Computed values

optB86b-vdW predicts that trigonal CuAl5 (space group P-3m1, #164) (uniaxial strain ε = -3% along [0001]) has an electronic density of states near the Fermi level (within about 0.4 eV) of 0.357 states/eV per atom, a strain energy per atom of 3.367 meV per atom and a uniaxial stress (tension positive) of -1.372 GPa.
DFT (PBE) predicts that Ni2HgSe3 (space group P-3m1) (on the lattice of Pt2HgSe3) has an electronic density of states near the Fermi level (within about 0.4 eV) of 0.362 states/eV per atom.
revPBE predicts that tetragonal HfTaO4 (space group I4_1/a, #88) (remark: doubtful) has an electronic density of states near the Fermi level (within about 0.4 eV) of 0.590 states/eV per atom.
r2SCAN meta-GGA gives monoclinic NbWTi2O8 (space group Cm, #8) an electronic density of states near the Fermi level (within about 0.4 eV) of 0.135 states/eV per atom.
DFT (PBE) gives monoclinic ordered Hf0.5Ti0.5WO4 (space group P2/m, #10) (biaxial ε∥ = +1.2%, (001) plane) an electronic density of states near the Fermi level (within about 0.4 eV) of 0.563 states/eV per atom.
DFT (PBEsol) gives orthorhombic Hf8CN3 (space group C222, #21) (at p = 4 GPa) an electronic density of states near the Fermi level (within about 0.4 eV) of 0.404 states/eV per atom.
DFT (PBE) gives cubic Mn3AlC (space group Pm-3m, #221) (spin-unpolarized) an electronic density of states near the Fermi level (within about 0.4 eV) of 1.506 states/eV per atom.
DFT (PBE) gives RuTa2NbO8 (space group Cmmm) an electronic density of states near the Fermi level (within about 0.4 eV) of 0.284 states/eV per atom.